DFT results

DFT-r2SCAN gives an In dangling bond (backed by two P and one O) near the interface of HfO2 on In-terminated InP(001) (0.9 Å into the InP from interface 2, the lower cation-terminated (001) face of InP against HfO2, total charge +1, reaction: In-H + H on an anion → bare In + H2) (remark: one path at one site in one model; not checked against measurements) an E_saddle w.r.t. isolated dangling bond (q = 0) + H₂(g) + hole at the InP VB edge of -0.85 eV and a ΔE of the final state (reference: dangling bond alone at q = 0, free H₂, one hole at the InP VBM) of -1.63 eV.